Simulation summary

r2SCAN+U gives Sr3ZnCoO6 (C2/c) (at 600 K) a κ_lat (a axis) of 2.4 W m-1 K-1, a b-direction phonon thermal conductivity kph of 1.9 W m-1 K-1 and a LTC along the c-axis of 2.1 W m-1 K-1.